Computed values

1. gaseous Ge(OEt)4, name: tetraethoxygermane: ωB97M-V//ωB97X-D3(BJ) (remark: not checked against measurements; the ion is at best metastable) adiabatic electron affinity (EA_a) -0.02 eV, VDE (anion) 2.07 eV
2. a-InZnO (In:Zn = 1:2), In atom (bonded to 6 O; 2.55 Å from the defect) at interstitial H (charge -1; as a hydroxyl; nearest metals Zn at 2.4 Å, Zn at 2.5 Å, In at 2.6 Å, In at 2.6 Å and In at 2.8 Å): DFT-r2SCAN (remark: such values missed their lab check, which had only other elements; a learned potential made the glass; it may ionize in a larger cell; metals trap two of the electrons, and in HSE06 such forms are almost never as stable as charge +1; includes a lasting rearrangement of the glass) ¹¹⁵In NQCC (C_Q) -137 MHz, quadrupole asymmetry parameter η 0.78
3. the reaction Al(N(CH3)2)* → Al* + N(CH3)2* on W(110): r2SCAN+rVV10//rev-vdW-DF2 (remark: this method puts whole depositions too far uphill) reaction energy with each species adsorbed separately -0.16 eV
4. adlayer of NiCp on Ni(111), 0.85 nm² cell: r2SCAN+rVV10//rev-vdW-DF2 (remark: not checked against measurements) average formation energy per adsorbate with respect to solid Ni, CH4 gas and H2 gas, 1.2 adsorbates/nm² 5.86 eV, average formation energy per adsorbate with respect to solid Ni, CH4 gas and H2 gas, 2.4 adsorbates/nm² 5.83 eV, average formation energy per adsorbate with respect to solid Ni, CH4 gas and H2 gas, 3.5 adsorbates/nm² 5.80 eV, average formation energy per adsorbate with respect to solid Ni, CH4 gas and H2 gas, 4.7 adsorbates/nm² 6.15 eV
5. the reaction Ta(CH3O)2* + H* → Ta(CH3O)* + CH3OH* on Al-terminated Al3Ta(110): RPBE//rev-vdW-DF2 (remark: this method puts whole depositions too far uphill) reaction energy with each species adsorbed separately 0.66 eV
6. the second intermediate in the aqueous cleavage of the Zr-O bond of Zr(OH)3-OSi(OH)3 (a cluster model of a silicate of Zr) by H2O2 (keeping its O-O bond), 3 further explicit waters, etchant at 1 mol/L, a path on which the metal first binds the new group; at this point: with the bond whole and a new group other than water on the metal: ωB97M-V/SMD//B3LYP-D4 WBI(Zr–O_leaving) 0.54, IAO net charge q(Zr) of the central atom 1.70 e, IAO charge on the leaving O -1.00 e
7. C14 Laves phase CaLi2 [#194], r2SCAN structure: DFT-PBEsol areal ballistic conductance for transport normal to the (0001) plane 0.410 ×10¹⁵ S/m², areal ballistic conductance for transport normal to the (10-10) plane 0.571 ×10¹⁵ S/m², areal ballistic conductance for transport normal to the (11-20) plane 0.585 ×10¹⁵ S/m², areal ballistic conductance for transport normal to the (10-11) plane 0.553 ×10¹⁵ S/m²
8. gas-phase dissociation RuCpEt(CO)2 → RuEt(CO)2 + Cp: B2GP-PLYP-D3(BJ)//ωB97X-D3(BJ) (remark: not checked against measurements) bond dissociation energy D_0 4.13 eV
9. Si(001)-2×1 surface without adsorbates, band of the Si-H stretch of SiH bonded to three Si (one mode per cell) at the reacting site after the step AsH3(g) → AsH2* + H* (at the two atoms of one dimer (bare Si and bare Si)), 2.4 nm² cell: rev-vdW-DF2 (remark: the product may have lower forms) wave number (harmonic) 2085 cm⁻¹
10. amorphous Si3N4 with 4.3 NH2 and 4.3 NH per nm², dicarbonyl(cyclopentadienyl)(ethyl)ruthenium adsorbed, 1.16 nm² cell, gas at 10 Pa: transition-state theory on r2SCAN+rVV10 (remark: not checked against measurements; one patch of a glass that a learned potential made; the slab has a lower form) log10 of the equilibrium fractional coverage by the intact molecule at 250 °C, ignoring reactions -6.8
11. unsupported 4-cation-layer ZrO2 (110) slab cleaved from the tetragonal P42/nmc phase, indexed on a 3.6 × 3.6 × 5.2 Å cell, with 2 H2O taken up on each face per 26 Å² cell: r2SCAN on r2SCAN+rVV10 geometries (remark: the same calculation in r2SCAN+rVV10 missed its lab check) surface energy γ (mean of both faces, relative to the crystal and free H2O at 0 K) -0.3 J/m²
12. the aqueous conversion of [Cu(C6H4O2)(H2O)2] (distorted tetrahedral, doublet, ligand bound by 2 phenolic O) to [Cu(C6H4O2)(H2O)] (T-shaped, doublet, ligand bound by 2 phenolic O), balanced by liquid water; ligand, in any protonation state: catecholate: LC-ωPBE-D3(BJ)/SMD//B3LYP-D4 with no outer waters (remark: not checked against measurements; a ligand is largely a radical, so the oxidation state is only formal) standard ΔG at 25 °C -13.5 kJ mol⁻¹
13. reaction Ir(acac)3* → Ir(CH3C(O)CC(CH3)O)(acac)2* + H* on Ir(111) precovered with 3.7 NH per nm², 1.61 nm² cell, acac: acetylacetonate: optB88-vdW//rev-vdW-DF2 (remark: the same calculation in rev-vdW-DF2 missed its lab check on clean surfaces' barriers; the layer rearranges into a higher form than its reference, and a lower one may exist; the search may have missed a lower arrangement of the layer) reaction barrier measured from the adsorbed reactant 0.93 eV
14. Hf-doped In2O3 (Ia-3, 9.5×10²⁰ cm⁻³, 3.12% of In sites substituted), periodic array of neutral dopants, site beside 6 O, at the undoped r2SCAN lattice, site symmetry 2, no spin-orbit coupling: HSE06 on r2SCAN geometries (remark: this method missed its lab check; another form is close in energy, and other methods may prefer it) Fermi level position above the VBM 3.771 eV, doping-induced increase in optical bandgap 1.197 eV, optical effective mass of electrons m*_opt 0.377 m_0, Drude plasma frequency 1.87 eV
15. non-crystalline Ga2O3, O atom (neighbours Ga at 1.84 Å (which has 4 O), Ga at 1.88 Å (5 O), Ga at 1.95 Å (3 O); 3.14 Å from the defect) at an O vacancy holding one H (charge -1; as H on metal; the missing O was bonded to 3 Ga; nearest metals Ga at 1.6 Å, Ga at 1.6 Å, Ga at 2.1 Å, Ga at 3.3 Å and Ga at 3.4 Å): LAK ΔSCF on r2SCAN geometries (remark: not checked against measurements; a learned potential made the glass; metals trap two of the electrons, and in HSE06 such forms are almost never as stable as charge +1; without the cell's charged background, about 0.2 eV higher per unit of positive charge) ΔBE(O 1s) relative to the O mean in the defect-free film 0.43 eV
16. the gas-phase dissociative electron attachment e⁻ + SeH(vinyl) → Se(vinyl)⁻ + H: PBE0-D3(BJ)//ωB97X-D3(BJ) (remark: not checked against measurements) thermochemical threshold at 0 K 1.00 eV